PBE predicts that monoclinic Sc3InGaN5 (space group #8) has a hole conductivity effective mass (directional harmonic mean) of 0.482 m0 and an energy relative to the composition-weighted average of Sc3In2N5 and Sc3Ga2N5 in their C2/m forms of 8.942 meV per atom.